{"formula": "orthorhombic IrRhNiNb", "sg": "Pmmm, orthorhombic", "xc": "r²SCAN", "iridium 5d occupation number per atom": 7.9, "mean energy of the filled iridium 5d states measured from the Fermi level [eV]": -3.47}
{"formula": "tetragonal CuPdTiZr", "sg": "P4mm, tetragonal", "xc": "r²SCAN", "copper 3d occupation number per atom": 9.7, "mean energy of the filled copper 3d states measured from the Fermi level [eV]": -3.15}
{"formula": "monoclinic Mg₂Sr₂Sb₃", "sg": "C2/m, monoclinic", "xc": "r2SCAN+rVV10", "antimony 5s occupation number per atom": 1.8, "VBM-referenced center of mass of the occupied Sb 5s partial DOS [eV]": -9.02, "antimony 5p occupation number per atom": 4.8, "VBM-referenced center of mass of the occupied Sb 5p partial DOS [eV]": -2.10}
{"formula": "monoclinic Al₃GaIr₂Sc₂", "sg": "Cm, monoclinic", "xc": "r²SCAN", "scandium 3d occupation number per atom": 1.7, "mean energy of the filled scandium 3d states measured from the Fermi level [eV]": -2.23, "iridium 5d occupation number per atom": 8.2, "mean energy of the filled iridium 5d states measured from the Fermi level [eV]": -3.04, "gallium 4s occupation number per atom": 1.1, "mean energy of the filled gallium 4s states measured from the Fermi level [eV]": -6.94}
{"formula": "hexagonal AgLaO₂", "sg": "P6₃/mmc, hexagonal", "xc": "r²SCAN", "silver 4d occupation number per atom": 9.7, "VBM-referenced center of mass of the occupied Ag 4d partial DOS [eV]": -2.36, "lanthanum 5d occupation number per atom": 1.2, "VBM-referenced center of mass of the occupied La 5d partial DOS [eV]": -2.13, "lanthanum 4f occupation number per atom": 0.2, "VBM-referenced center of mass of the occupied La 4f partial DOS [eV]": -1.07}
{"formula": "orthorhombic Ga₂Ni₅Co", "sg": "Pbam, orthorhombic", "xc": "r²SCAN", "cobalt 3d occupation number per atom": 7.7, "mean energy of the filled cobalt 3d states measured from the Fermi level [eV]": -2.82, "nickel 3d occupation number per atom": 8.8, "mean energy of the filled nickel 3d states measured from the Fermi level [eV]": -1.97, "gallium 4s occupation number per atom": 1.3, "mean energy of the filled gallium 4s states measured from the Fermi level [eV]": -7.49}
{"formula": "orthorhombic Ag₂CuCa₆", "sg": "Immm, orthorhombic", "xc": "r²SCAN", "copper 3d occupation number per atom": 9.9, "mean energy of the filled copper 3d states measured from the Fermi level [eV]": -2.47, "silver 4d occupation number per atom": 9.9, "mean energy of the filled silver 4d states measured from the Fermi level [eV]": -5.28}
{"formula": "triclinic Sn₂In₃Mg₄", "sg": "P1̄, triclinic", "xc": "r²SCAN", "tin 5p occupation number per atom": 3.2, "mean energy of the filled tin 5p states measured from the Fermi level [eV]": -2.97}
{"formula": "monoclinic BiAc₂K₃S₆", "sg": "C2/m, monoclinic", "xc": "r2SCAN+rVV10", "actinium 5f occupation number per atom": 0.5, "VBM-referenced center of mass of the occupied Ac 5f partial DOS [eV]": -2.09, "sulfur 3p occupation number per atom": 4.9, "VBM-referenced center of mass of the occupied S 3p partial DOS [eV]": -1.05}
{"formula": "orthorhombic In₃AuLa₆", "sg": "Pnnm, orthorhombic", "xc": "r²SCAN", "indium 5s occupation number per atom": 1.2, "mean energy of the filled indium 5s states measured from the Fermi level [eV]": -5.15, "indium 5p occupation number per atom": 2.1, "mean energy of the filled indium 5p states measured from the Fermi level [eV]": -1.18}
{"formula": "orthorhombic HgEuCsTe₃", "sg": "Cmcm, orthorhombic", "xc": "r2SCAN+rVV10", "cesium 5p occupation number per atom": 6.0, "mean energy of the filled cesium 5p states measured from the Fermi level [eV]": -8.30, "europium 5d occupation number per atom": 1.8, "europium 4f occupation number per atom": 6.6, "mean energy of the filled europium 4f states measured from the Fermi level [eV]": -0.60, "mercury 5d occupation number per atom": 9.9}
{"formula": "tetragonal Bi₄Pt₃PdBa₂", "sg": "P4̄m2, tetragonal", "xc": "r2SCAN+rVV10", "bismuth 6s occupation number per atom": 1.8, "mean energy of the filled bismuth 6s states measured from the Fermi level [eV]": -11.23, "bismuth 6p occupation number per atom": 3.5, "mean energy of the filled bismuth 6p states measured from the Fermi level [eV]": -3.29}
{"formula": "hexagonal Ti₂Zr₃Ge₃", "sg": "P6₃/mcm, hexagonal", "xc": "r²SCAN", "germanium 4p occupation number per atom": 3.1, "mean energy of the filled germanium 4p states measured from the Fermi level [eV]": -2.98}
{"formula": "hexagonal InAuZr₄C₂", "sg": "P6̄m2, hexagonal", "xc": "r²SCAN", "zirconium 4d occupation number per atom": 2.9, "mean energy of the filled zirconium 4d states measured from the Fermi level [eV]": -2.54, "gold 5d occupation number per atom": 9.6, "mean energy of the filled gold 5d states measured from the Fermi level [eV]": -4.78, "indium 5s occupation number per atom": 1.2, "mean energy of the filled indium 5s states measured from the Fermi level [eV]": -5.21}
{"formula": "orthorhombic AuPd₄La", "sg": "Cmmm, orthorhombic", "xc": "r²SCAN", "gold 5d occupation number per atom": 9.7, "mean energy of the filled gold 5d states measured from the Fermi level [eV]": -4.45}
{"formula": "tetragonal ZnFeSc₂", "sg": "P4/mmm, tetragonal", "xc": "r²SCAN", "scandium 3d occupation number per atom": 2.1, "mean energy of the filled scandium 3d states measured from the Fermi level [eV]": -1.47, "iron 3d occupation number per atom": 6.8, "mean energy of the filled iron 3d states measured from the Fermi level [eV]": -2.10, "zinc 3d occupation number per atom": 9.9, "mean energy of the filled zinc 3d states measured from the Fermi level [eV]": -7.22}